## Hf$_{3}$NbSe$_{8}$, two-dimensional structure
PBE results
calculated band gap: 0.00 eV

## CuCoNiF$_{6}$ (P4$_{2}$nm, #102)
PBE+U results
energy of formation: -2.16 eV per atom

## cubic BaTiO3 (Pm-3m), -1% biaxial strain in the (111) plane
PBEsol results
calculated smallest direct gap: 1.833 eV
observed: unstrained BaTiO3 (Pm-3m): band gap = 3.41 eV (thermal gap from high-temperature equilibrium conductivity (above 600 C), conductivity minimum vs PO2)

## rock-salt ScSb (Fm-3m), +1% uniaxial strain along [001]
SevenNet-0 (machine-learned potential) results
energy relative to the unstrained cell: 0.650 meV/atom
uniaxial stress, positive in tension: 0.796 GPa